DFT-r2SCAN gives K2SrPbI6 [Fm-3m, cubic] (remark: doubtful) a hole eff. mass (directional harmonic avg.) of 0.939 m_e.

DFT (LDA) gives Ca4SbAsBr2 [I-4m2, tetragonal] a hole eff. mass (directional harmonic avg.) of 0.400 m_e.